α-quartz SiO2(10-10), vicinal silanol coverage 7.6 nm⁻², reaction O-H* + InMe3 → O-InMe2* + CH4 (first ligand exchange), lateral cell area of 1.31 nm² by rev-vdW-DF2//r²SCAN+rVV10 (remark: not checked against measurements) → adsorption energy prior to reaction, negative for binding -0.60 eV, energy change on going from the separated reactants to the separated products -1.97 eV, energy of the adsorbed products relative to the separated reactants, before desorption -2.12 eV, E_des of the gaseous product 0.15 eV